First-principles data

orthorhombic BiCaK (space group Pnma, orthorhombic) was studied in DFT (r2SCAN), where its mass per unit volume equals 4.20 g cm⁻³ and its cohesion energy equals 2.62 eV per atom.

Within r2SCAN+rVV10, CsHoS2 (space group P63/mmc) is found to have an average volume per atom of 28.2 Å^3/atom.

Within r2SCAN+rVV10, calibrated, monoclinic FeAgCl6 (space group P2/m, monoclinic) (element: Fe) is found to have a δ_IS(⁵⁷Fe) of 0.50 mm/s.

Within r2SCAN+rVV10, monoclinic PdHgS2 (space group C2/m, monoclinic) is found to have a formation energy of -0.33 eV per atom.

Within DFT-PBE, orthorhombic UAuCsTe3 (space group Cmcm, orthorhombic) is found to have a total magnetic moment per atom of 0.00 μ_B/atom.

Within hybrid DFT (HSE06), rhombohedral PaNSe (space group R-3m, rhombohedral) is found to have a calculated band gap of 2.21 eV.

YCo4Ge2 (space group P42/mnm) was studied in DFT (r2SCAN), where its mass per unit volume equals 7.88 g cm⁻³, its energy relative to the most stable decomposition products equals 93 meV atom⁻¹, its cohesion energy equals 4.69 eV per atom and its DOS at E_F equals 0.60 per eV per atom.

rhombohedral Pr4Ra3O9 (space group R3, rhombohedral) was studied in DFT-PBEsol, where its formation energy equals -2.95 eV per atom.

Li2V3O7 (space group P1) was studied in r2SCAN+U, where its calculated band gap equals 1.14 eV.

orthorhombic barium zirconium selenide (space group Cmcm, orthorhombic) was studied in hybrid DFT (HSE06), where its calculated band gap equals 0.90 eV.

Within DFT (r2SCAN), TiP2S6 (space group Fdd2) is found to have an ion-clamped dielectric constant (r²SCAN) of 5.54.

Within DFT (r2SCAN), BaSO4 (space group P-1) is found to have an energy relative to the most stable decomposition products of 37 meV atom⁻¹.

orthorhombic SnZnNiLa6 (space group Immm, orthorhombic) was studied in DFT (r2SCAN), where its mass per unit volume equals 6.46 g cm⁻³, its energy relative to the most stable decomposition products equals 53 meV atom⁻¹, its cohesion energy equals 4.01 eV per atom and its DOS at E_F equals 1.17 per eV per atom.

hexagonal ZrMgSe2 (space group P6_3/mmc, hexagonal) was studied in DFT (r2SCAN), where its average volume per atom equals 20.3 Å^3/atom.

Within DFT (r2SCAN), Sm2Zn17 (space group R-3m) is found to have a formation energy of -0.30 eV per atom.

rhombohedral Ti2MgO4 (space group R3m, rhombohedral) (double counting: following, kelvin: 600) was studied in PBEsol+DMFT at 600 K, paramagnetic, where its calculated paramagnetic-phase band gap from dynamical mean-field theory equals 0.0 eV, its DFT+DMFT mass enhancement factor equals 1.9, its Sommerfeld constant per formula unit calculated within DMFT equals 22.5 mJ/(mol K²), its largest screened local moment along one axis from paramagnetic DMFT equals 0.5 μB and its largest single-axis instantaneous local moment from dynamical mean-field theory equals 1.36 μB.

BaCoS2 (space group P21/m) was studied in r2SCAN+rVV10, where its mass per unit volume equals 4.77 g cm⁻³, its energy relative to the most stable decomposition products equals 36 meV atom⁻¹ and its cohesion energy equals 4.78 eV per atom.

Within rev-vdW-DF2, monoclinic ZrK2S3 (space group P2_1/m, monoclinic) is found to have a formation energy of -1.59 eV per atom.

orthorhombic Al2Pr2C3 (space group Pnnm, orthorhombic) was studied in a learned potential, on a structure that the potential relaxed and DFT didn't, where its MLIP-relaxed volume (no DFT relaxation) equals 15.59 Å^3/atom, its ΔE_f with both energy and relaxation from an ML potential instead of DFT equals -0.236 eV per atom and its energy relative to competing phases from a machine-learning potential, on a geometry optimized with the potential but not with DFT equals 137 meV atom⁻¹.

Within DFT-PBEsol, monoclinic K4CO5 (space group P2_1, monoclinic) is found to have a total magnetic moment per atom of 0.00 μ_B/atom.

LiLaO2 (space group P4/nmm) was studied in DFT (r2SCAN), where its mass per unit volume equals 5.62 g cm⁻³, its energy relative to the most stable decomposition products equals 230 meV atom⁻¹ and its cohesion energy equals 5.61 eV per atom.

Within r2SCAN+U fit to orders, trigonal CrPdLiF6 (space group P-31c, trigonal) is found to have a spin-wave bandwidth from exchange constants fitted to magnetic orderings of 45 meV, a θ_CW (fit to energies of magnetic configurations) of -173 K and a spin-wave stiffness constant from a fit to the energies of magnetic configurations of 323 meV Å².

tetragonal VSrH2O (space group I4/mcm, tetragonal) was studied in r2SCAN linear response, mean field, where its mean-field T_N from linear-response exchange constants equals 832 K.

Within r2SCAN+rVV10, trigonal EuPO3 (space group P-3m1, trigonal) (remark: the magnetic order is undecided) is found to have a largest local moment of 6.81 μB, a volume magnetization μ_0M of 1.19 T and an energy of the lowest non-ferromagnetic order relative to the ferromagnetic state of 0.0 meV per magnetic atom.

Within DFT (r2SCAN), Mg2MnCu3 (space group R3m) is found to have a mass per unit volume of 5.46 g cm⁻³, a cohesion energy of 3.05 eV per atom and a DOS at E_F of 0.339 per eV per atom.

Within r2SCAN+U, cubic Mn4Mg3CaO12 (space group Im-3, cubic) is found to have a modulus of elasticity in shear of 132 GPa and an elastic modulus of 328 GPa.

Within r2SCAN linear response, Li2Cu2O3 (space group Immm) (transition: Néel) is found to have a paramagnetic Curie temperature θ_p from linear-response theory of -328 K.

SrFe2P2 (space group I4/mmm) was studied in DFT (r2SCAN), where its total magnetic moment per atom equals 0.00 μ_B/atom.

orthorhombic Ir4CaLiB4 (space group F222, orthorhombic) was studied in DFT (r2SCAN), where its bulk elastic modulus equals 183 GPa.

monoclinic Mg2BN2Br (space group C2/m, monoclinic) was studied in DFT (r2SCAN), where its formation energy equals -1.20 eV per atom.

B2O3 (space group P21) was studied in r2SCAN+rVV10, where its mass per unit volume equals 2.61 g cm⁻³, its energy relative to the most stable decomposition products equals 54 meV atom⁻¹ and its cohesion energy equals 6.76 eV per atom. In experiments on B2O3 (amorphous), the density is 1.83 g/cm³ (vitreous, approximate). In experiments on B2O3 (phase not stated), the cohesive energy is 3145.7 kJ/mol (298 K, enthalpy of atomisation at 298.15 K).

Within DFT (r2SCAN), BaRh2GeSb (space group I4mm) is found to have a total magnetic moment per atom of 0.00 μ_B/atom.